## Fe10Al6B in P-31m
r2SCAN results
mean atomic volume: 12 Å³/atom

## MgHfCu2 in P4/mmm
r2SCAN results
mean atomic volume: 16 Å³/atom

## BaTi(AsO4)2 in P-3
r2SCAN results
mean atomic volume: 14 Å³/atom

## Cs2KCa2Cl7 in I4/mmm
r2SCAN+rVV10 results
mean atomic volume: 33 Å³/atom

## NaTl5I6 in C2/m
r2SCAN+rVV10 results
mean atomic volume: 40 Å³/atom

## C18H12F3NO3 in P-1
r2SCAN+rVV10 results
mean atomic volume: 10 Å³/atom

## La2Au2Sn in Immm
r2SCAN results
mean atomic volume: 26 Å³/atom

## Cu6MgOF11 in P1
r2SCAN results
mean atomic volume: 12 Å³/atom